| compound | space group | case | functional | remark | E_surf [J/m²] |
|---|---|---|---|---|---|
| BeZn4Se3Te2 | Imm2 | (100) surface, 8.1 Å film | r²SCAN+SOC | doubtful: it includes the strain energy of another functional's geometry | 0.34 |